Calculated properties

* SrSnTeO6 [P312, trigonal]: MACE-MPA-0+D3(BJ) (machine-learned potential) VRH shear modulus G 43.20 GPa, VRH Young's modulus 111.5 GPa, elastic stiffness c11 207.4 GPa, elastic stiffness c12 97.27 GPa, elastic stiffness c13 45.29 GPa, elastic stiffness c33 94.70 GPa
* Ta2V2C3 [C2/m, monoclinic]: PET-OMAD-S (machine-learned potential) (remark: without LO-TO splitting) highest-frequency Γ mode without LO–TO splitting 740 cm⁻¹